We ran r²SCAN+rVV10 on the 119Sn Mössbauer spectrum of SnGeTe3 (P-31m) and found that its δ(Sn) relative to CaSnO₃ or SnO₂ is 2.90 mm/s, its QS(Sn) is -0.09 mm/s, its EFG Vzz (Sn) is 1.03 ×10²¹ V/m² and its η of the EFG at Sn is 0.00. We ran r2SCAN on V₆IrGa (Amm2, #38) and found that its unscreened Drude plasma frequency ħω_p is 2.55 eV, its lowest principal unscreened plasma frequency is 2.03 eV, its ħω of the lowest plasmon is 19.48 eV, its localised surface plasmon Q factor (−ε1/ε2) for 633 nm light is 0.16, its percentage of solar radiation absorbed by an opaque slab is 36 % and its light transmittance τv of a 10 nm layer is 17 %. We ran r²SCAN+rVV10 on Tl₂PdICl₃ (Amm2, #38) and found that its m*_DOS (electrons) is 0.93 m_e, its effective DOS Nc (T = 300 K) is 2.3e+19 per cm³, its energy of the next conduction band above the lowest one is 2.73 eV, its hole effective mass mh* is 0.61 m_e, its density of states effective mass of holes is 0.59 m_e and its effective valence band density of states (300 K) is 1.1e+19 per cm³. We ran HSE06 on HgAsP (R3m, #160) and found that its calculated Eg is 0.9 eV.